Relaxed structures from a DFT study of one triplet O2 molecule in amorphous SiOₓ with x = 1.5 (modelled as Si44O66)

They can include metastable forms, forms that only their symmetry keeps from distorting, and reference structures, such as a clean host or a free molecule. Many lattices were held, and may come from another functional. Learned potentials proposed many of the starting structures, and made any amorphous part.

A cell of the film with one added O2 (68 O and 44 Si atoms, net moment 2 μB), relaxed in r2SCAN+rVV10:
112
Lattice="12.3259 -0.014 -0.1018 -0.0141 12.1169 -0.0918 -0.1019 -0.0921 11.9295" pbc="T T T"
Si 10.469 4.593 -0.067
O 10.605 8.164 -0.138
O 0.146 1.232 -0.004
O 4.177 2.411 0.111
O 3.393 9.708 0.459
O 11.321 3.425 0.622
Si 3.275 3.655 0.651
Si 6.348 11.119 0.743
Si 8.697 5.588 1.079
Si 12.125 2.134 1.182
Si 8.495 10.275 1.154
O 8.829 1.94 1.339
Si 7.446 2.823 1.37
O 4.288 4.672 1.446
O 0.119 7.036 1.419
Si 5.689 7.476 1.362
Si 4.725 9.591 1.412
O 7.771 4.374 1.704
O 9.42 11.505 1.709
O 6.178 0.212 1.936
O 2.633 6.699 2.086
O 11.206 1.276 2.212
Si 1.605 3.257 2.244
Si 9.63 0.911 2.332
Si 4.133 6.057 2.327
O 8.883 6.675 2.291
O 8.307 9.232 2.423
O 0.947 4.74 2.53
Si 1.096 6.349 2.49
Si 7.685 7.743 2.639
Si 6.202 1.545 2.83
O 4.331 9.978 2.954
O 4.675 1.903 3.18
O 2.292 2.766 3.655
O 0.677 6.939 3.934
O 7.043 1.237 4.207
O 7.237 7.544 4.179
O 2.28 8.972 4.236
Si 3.757 2.57 4.327
Si 8.672 1.383 4.418
Si 3.667 9.775 4.402
Si 4.474 5.582 4.612
O 8.939 2.972 4.711
O 4.436 3.942 4.817
O 12.012 2.587 5.037
Si 1.409 7.866 5.049
O 3.319 11.183 5.098
O 12.248 1.403 5.246
Si 6.597 6.442 5.198
O 4.701 8.925 5.328
O 7.65 5.234 5.383
O 3.708 1.618 5.612
O 9.116 0.491 5.699
Si 8.638 4.056 5.892
O 0.31 8.64 5.971
Si 2.907 6.492 6.176
Si 3.568 0.183 6.321
O 10.079 4.743 6.256
O 6.358 7.289 6.583
Si 5.087 8.279 6.785
O 2.142 5.216 6.854
O 7.383 11.173 6.992
O 4.879 11.93 7.069
Si 8.614 0.122 7.197
O 10.966 7.112 7.19
O 2.3 0.323 7.334
O 3.791 7.407 7.257
Si 12.073 8.279 7.346
Si 10.707 5.551 7.514
O 1.342 2.823 7.737
Si 7.686 3.063 7.827
O 5.473 9.462 7.803
Si 5.985 11.002 7.784
O 8.125 1.487 7.936
O 6.04 3.163 7.903
O 9.8 11.59 7.946
Si 1.328 4.43 8.039
O 12.098 4.86 7.956
O 11.471 9.583 8.059
O 0.996 7.722 8.322
Si 2.169 1.576 8.363
O 3.679 2.094 8.64
O 9.614 5.498 8.696
Si 10.652 10.66 8.942
Si 4.879 3.125 9.05
O 4.209 4.603 9.236
O 6.276 11.476 9.3
Si 8.584 4.488 9.46
O 1.447 1.092 9.716
Si 2.729 5.002 9.823
Si 1.7 7.84 9.775
O 11.659 11.612 9.762
O 2.507 9.226 9.883
O 7.383 5.451 10.027
O 2.705 6.61 10.017
O 9.685 9.883 9.981
O 3.93 11.337 10.44
Si 0.572 0.2 10.738
O 9.461 3.829 10.671
Si 5.462 11.894 10.651
O 8.087 7.947 10.786
O 0.541 7.808 10.897
Si 2.809 10.333 11.021
Si 5.383 2.095 11.052
O 11.371 5.623 11.21
O 2.504 4.302 11.28
Si 7.399 6.53 11.252
Si 9.267 8.978 11.261
O 1.467 11.168 11.323
O 5.872 6.882 11.719
O 6.728 2.659 11.791
Si 11.784 7.101 11.753

A cell of the film with one added O2 (68 O and 44 Si atoms, net moment 2 μB), relaxed in r2SCAN+rVV10:
112
Lattice="12.3259 -0.014 -0.1018 -0.0141 12.1169 -0.0918 -0.1019 -0.0921 11.9295" pbc="T T T"
Si 10.479 4.55 -0.087
O 4.191 2.361 0.097
O 3.398 9.684 0.459
O 11.329 3.38 0.601
Si 3.285 3.601 0.64
Si 6.36 11.078 0.727
Si 8.703 5.54 1.056
Si 8.504 10.232 1.128
Si 12.131 2.089 1.165
O 8.834 1.884 1.315
Si 7.454 2.773 1.345
Si 5.688 7.427 1.331
O 4.295 4.623 1.431
O 0.109 6.981 1.429
Si 4.738 9.548 1.397
O 7.783 4.322 1.682
O 9.433 11.452 1.698
O 6.201 0.158 1.936
O 2.633 6.646 2.072
O 11.213 1.234 2.198
Si 1.613 3.204 2.234
Si 9.637 0.862 2.315
Si 4.137 6.01 2.308
O 8.883 6.628 2.268
O 8.293 9.184 2.386
O 0.956 4.686 2.529
Si 1.099 6.296 2.49
Si 7.679 7.693 2.606
Si 6.211 1.503 2.813
O 4.361 9.927 2.946
O 4.68 1.853 3.155
O 2.29 2.7 3.647
O 0.691 6.887 3.938
O 7.219 7.496 4.143
O 7.053 1.219 4.195
O 2.309 8.91 4.214
Si 3.763 2.512 4.309
Si 8.685 1.345 4.4
Si 3.689 9.722 4.39
Si 4.488 5.526 4.594
O 10.025 8.484 4.624
O 8.978 2.93 4.69
O 4.439 3.887 4.794
Si 1.441 7.813 5.044
O 3.326 11.128 5.083
Si 6.61 6.387 5.173
O 9.766 9.55 5.168
O 7.678 5.191 5.349
O 4.721 8.879 5.323
O 3.733 1.558 5.593
O 9.124 0.453 5.681
Si 8.664 4.014 5.868
O 0.367 8.601 5.982
O 10.102 4.705 6.239
Si 2.934 6.439 6.166
Si 3.576 0.128 6.306
O 6.383 7.234 6.561
O 2.16 5.169 6.845
Si 5.114 8.225 6.774
O 7.388 11.136 6.972
O 4.876 11.864 7.066
Si 8.624 0.078 7.178
O 10.994 7.074 7.175
O 3.821 7.35 7.248
O 2.301 0.28 7.309
Si 12.105 8.235 7.347
Si 10.726 5.515 7.498
O 1.345 2.779 7.711
Si 7.703 3.02 7.804
O 5.505 9.403 7.796
Si 5.997 10.948 7.774
O 8.143 1.445 7.922
O 6.056 3.117 7.885
O 12.113 4.822 7.949
O 9.808 11.536 7.921
Si 1.34 4.384 8.026
O 11.499 9.542 8.051
Si 2.174 1.533 8.338
O 1.01 7.666 8.338
O 3.687 2.05 8.609
O 9.627 5.465 8.675
Si 10.665 10.617 8.922
Si 4.889 3.076 9.027
O 4.221 4.552 9.223
O 6.289 11.425 9.289
Si 8.598 4.45 9.434
O 1.455 1.053 9.694
O 11.66 11.58 9.743
Si 2.741 4.948 9.813
Si 1.721 7.787 9.785
O 2.532 9.171 9.883
O 7.394 5.408 10.002
O 2.724 6.554 10.02
O 9.7 9.834 9.96
O 3.939 11.295 10.426
O 9.475 3.789 10.646
Si 5.471 11.85 10.636
Si 0.579 0.161 10.717
O 8.1 7.901 10.771
O 0.573 7.761 10.919
Si 5.392 2.049 11.03
Si 2.819 10.292 11.011
O 11.386 5.582 11.199
Si 7.405 6.484 11.229
Si 9.281 8.932 11.242
O 2.511 4.24 11.266
O 1.471 11.124 11.295
O 5.875 6.834 11.688
O 6.739 2.614 11.765
Si 11.797 7.056 11.754
O 10.519 8.03 11.776
O 0.056 1.096 11.91

A cell of the film with one added O2 (68 O and 44 Si atoms, net moment 2 μB), relaxed in r2SCAN+rVV10:
112
Lattice="12.3259 -0.014 -0.1018 -0.0141 12.1169 -0.0918 -0.1019 -0.0921 11.9295" pbc="T T T"
Si 10.457 4.615 -0.072
O 10.609 8.206 -0.106
O 0.125 1.223 0.016
O 4.183 2.422 0.126
O 3.395 9.735 0.459
O 11.344 3.448 0.571
Si 3.289 3.671 0.665
Si 6.347 11.147 0.749
Si 8.68 5.613 1.068
Si 12.123 2.165 1.18
Si 8.495 10.318 1.169
O 8.828 2.001 1.374
Si 7.433 2.865 1.401
O 0.139 7.054 1.413
Si 5.693 7.519 1.364
Si 4.72 9.624 1.42
O 4.301 4.691 1.459
O 7.745 4.422 1.726
O 9.421 11.557 1.702
O 6.167 0.257 1.919
O 2.671 6.754 2.06
O 11.202 1.338 2.236
Si 1.62 3.272 2.245
O 8.87 6.744 2.238
Si 4.157 6.086 2.326
Si 9.63 0.956 2.35
O 1.017 4.778 2.516
Si 1.142 6.387 2.471
O 8.302 9.291 2.452
Si 7.679 7.797 2.635
Si 6.191 1.565 2.848
O 4.329 10.018 2.961
O 4.662 1.909 3.204
O 10.597 4.551 3.151
O 2.275 2.771 3.671
O 10.691 5.545 3.865
O 0.734 6.975 3.917
O 7.032 1.22 4.216
O 7.249 7.558 4.175
Si 3.744 2.591 4.342
O 2.283 9.029 4.263
Si 8.658 1.387 4.437
Si 3.678 9.817 4.415
Si 4.483 5.608 4.618
O 8.893 2.974 4.752
O 4.428 3.969 4.809
Si 1.425 7.9 5.056
O 3.346 11.227 5.115
Si 6.615 6.466 5.207
O 4.71 8.954 5.331
O 7.69 5.279 5.417
O 3.707 1.66 5.644
O 9.116 0.496 5.713
Si 8.616 4.055 5.937
O 0.296 8.645 5.967
Si 2.912 6.52 6.187
Si 3.576 0.222 6.346
O 10.078 4.665 6.349
O 6.369 7.323 6.585
Si 5.093 8.307 6.789
O 2.131 5.255 6.869
O 7.381 11.188 6.998
O 4.883 11.972 7.102
Si 8.611 0.136 7.211
O 10.967 7.093 7.169
O 3.802 7.432 7.264
Si 12.057 8.276 7.34
O 2.298 0.35 7.351
Si 10.704 5.546 7.557
O 1.337 2.852 7.731
Si 7.663 3.072 7.849
O 5.466 9.491 7.811
Si 5.986 11.026 7.798
O 6.019 3.166 7.92
O 8.118 1.5 7.951
O 12.103 4.885 8.02
O 9.796 11.606 7.964
Si 1.332 4.455 8.058
O 11.432 9.57 8.054
O 0.987 7.742 8.32
Si 2.153 1.605 8.376
O 3.658 2.125 8.675
O 9.6 5.538 8.73
Si 10.647 10.664 8.948
Si 4.868 3.146 9.075
O 4.215 4.631 9.257
O 6.293 11.492 9.313
Si 8.562 4.514 9.468
O 1.417 1.131 9.724
Si 2.732 5.025 9.84
Si 1.689 7.864 9.774
O 11.674 11.602 9.757
O 2.5 9.247 9.883
O 7.354 5.477 10.022
O 2.692 6.633 10.026
O 9.681 9.908 10.002
O 3.939 11.352 10.431
Si 0.564 0.215 10.746
O 9.438 3.848 10.676
Si 5.468 11.912 10.656
O 8.097 7.967 10.795
O 0.524 7.837 10.889
Si 2.814 10.355 11.018
Si 5.39 2.113 11.069
O 11.343 5.663 11.211
Si 7.388 6.556 11.246
O 2.515 4.324 11.298
Si 9.265 9.004 11.283
O 1.481 11.2 11.325
O 5.868 6.931 11.718
O 6.726 2.685 11.817
Si 11.778 7.132 11.758
